First-principles data

We ran EV93 on PbF4 (I41/amd) and found that its relative permittivity ε_r (electronic contribution, averaged over directions) is 3.113 and its mean long-wavelength refractive index is 1.764.

We ran DFT-PBEsol on Al3CuRu2 (Cmmm, orthorhombic) (at 7.5 GPa) and found that its N(E) within ~0.2 eV of E_F is 0.302 states/eV per atom.

When ScYSi2 (Amm2, orthorhombic) is calculated with DFT-r2SCAN, the ΔE_f is -0.87 eV atom⁻¹.

We ran LDA (VWN) on Sc2RuCo (P4/mmm) and found that its N(E) within ~0.2 eV of E_F is 0.579 states/eV per atom and its avg. Fermi velocity v_F is 4.456 10⁵ m/s.

We ran DFT-HSE06 on zinc-blende CdSe (ε_[110] = +3%, uniaxial) (remark: without LO-TO splitting) and found that its maximum zone-center phonon frequency (no LO-TO splitting) is 162 cm-1. When unstrained CdSe (zincblende, F-43m) is measured, the zone-centre TO phonon is 169 cm⁻¹ (300 K).

We ran DFT-PBEsol on InCd2Co4Mn (Pmmm, orthorhombic) (constrained to the MnCo4Al2In lattice) and found that its lowest q = 0 optical phonon frequency ν_opt (minus sign if imaginary) is 56.24 cm-1.

When ordered HgS0.5Se0.5 (I-42d, tetragonal) is calculated with DFT-PBEsol, the lowest q = 0 optical phonon frequency ν_opt (minus sign if imaginary) is 20.18 cm-1 and the 300 K lattice thermal conductivity (LTC) transverse to the c axis is 1.031 W/m·K.

When CrIn4 (Im-3m) is calculated with LAK (remark: doubtful: it includes the strain energy of another functional's geometry), the ΔE_f is 0.18 eV atom⁻¹.